Calculated properties

Compound  Space group  Theory  avg. NN distance at the Ge site (12 neighbors) [Å]
In$_{3}$GeBi  P2$_{1}$/m, #11  PBEsol  3.223